First-principles data

[HSE06] scheelite-type yttrium vanadate: calculated band gap = 4.35 eV; vs experiment: YVO4 (I41/amd): band gap 3.5 eV (host of activated phosphor)
[LDA] MnFe2Ni in I4/mmm, +1% biaxial strain in the (001) plane (remark: doubtful): density of states within about 0.2 eV of the Fermi level = 1.164 states/eV per atom, mean Fermi velocity = 2.338 10⁵ m/s, spin polarisation near the Fermi level = -23.97 %, largest spin moment on one atom = 1.833 μB
[LDA] titanium iridium silicide (Ti2IrSi2) in Immm: calculated band gap = 0.00 eV
[r2SCAN] Mg3ZnS3Te in Pm (remark: without LO-TO splitting): highest zone-center phonon frequency = 342 cm-1
[r2SCAN+rVV10+SOC] Ba2MgTe2Cl2 in I4/mmm: hole mass (harmonic mean over directions) = 0.495 m_e
[HSE06] Sr-Ca-Pt-Ga compound SrCaPt2Ga in Imm2, ε_biax = -1.5% in the (010) plane, all other strains zero: calculated band gap = 0.00 eV
[rev-vdW-DF2] V4Se3S5 in Cm: density of states within about 0.4 eV of the Fermi level = 0.635 states/eV per atom, spin polarisation near the Fermi level = 15.36 %, largest spin moment on one atom = 0.889 μB
[AM05] NiAs-type magnesium telluride in P6_3/mmc, (11-20) in-plane biaxial strain of +3%: lowest optical phonon at the zone centre (negative if imaginary) = 84.21 cm⁻¹, mean electronic relative permittivity = 9.090, long-wavelength refractive index (mean over directions) = 3.015